r²SCAN gives AgMn(SeO₃)₂ in P1̄ a total magnetic moment per atom of 0.0 μB/atom.